## ordered Ba0.5Sr0.5SnSe2 (P2/m)
PET-OMat-S (machine-learned potential) results
cell volume per atom: 31.5 Å³/atom

## Ca2CdIBr5 (Cm)
SevenNet-l3i5+D3(BJ) (machine-learned potential) results
cell volume per atom: 32.3 Å³/atom